Simulation summary

When hexagonal Li₂CSe₃ (P6₃/mcm, no. 193) is calculated with WC, the density of states within about 0.4 eV of the Fermi level is 0.171 states/eV per atom.
We ran DFT (LDA) on monoclinic Sn₄SiGe₃ (Pm, no. 6) and found that its density of states within about 0.4 eV of the Fermi level is 0.056 states/eV per atom.
We ran DFT-r2SCAN on In substituting for Cd (next to 6 Se) in Cd4Se3S (Pm-3m) (6.25% In) and found that its density of states within about 0.4 eV of the Fermi level is 0.059 states/eV per atom.
When the point defect N_C in tetragonal LaC₂ (I4/mmm, no. 139) (1 out of 16) is calculated with DFT-r2SCAN, the density of states within about 0.4 eV of the Fermi level is 0.324 states/eV per atom.